Calculated properties

When GaZnAsS (space group R3m, no. 160) (T/K = 300) is calculated with DFT-r2SCAN, the phonon thermal conductivity (κ$_{ph}$) is 20 W/(m·K), the κ$_{lat}$ without phonon-isotope scattering is 21 W/(m·K), the κ$_{lat}$ (grain size 100 nm) is 8.1 W/(m·K), the lattice heat diffusivity is 11 mm²/s, the C$_V$/V is 1.79 MJ/(m³ K) and the heat-capacity-weighted anharmonic linewidth (% of frequency) is 1.4.

We ran r2SCAN+U on Mn$_3$MgO$_7$ (space group R$\bar{3}$, no. 148) (T/K = 300) and found that its phonon thermal conductivity (κ$_{ph}$) is 36 W/(m·K), its κ$_{lat}$ without phonon-isotope scattering is 36 W/(m·K), its κ$_{lat}$ (grain size 100 nm) is 15 W/(m·K), its lattice heat diffusivity is 13 mm²/s, its C$_V$/V is 2.64 MJ/(m³ K) and its heat-capacity-weighted anharmonic linewidth (% of frequency) is 0.61.

When Au$_2$BaSiS$_4$ (space group I222, no. 23) (T/K = 300) is calculated with r2SCAN+rVV10, the a-axis lattice thermal conductivity is 2.7 W/(m·K), the κ$_L$ along b is 0.73 W/(m·K) and the lattice part of the thermal conductivity along c is 1.4 W/(m·K).

When PbFCl-type CaHBr (T/K = 300) is calculated with r2SCAN+rVV10, the phonon thermal conductivity (κ$_{ph}$) is 4.2 W/(m·K), the κ$_{lat}$ without phonon-isotope scattering is 4.2 W/(m·K), the κ$_{lat}$ (grain size 100 nm) is 3.2 W/(m·K), the lattice heat diffusivity is 2.7 mm²/s, the C$_V$/V is 1.54 MJ/(m³ K) and the heat-capacity-weighted anharmonic linewidth (% of frequency) is 2.4.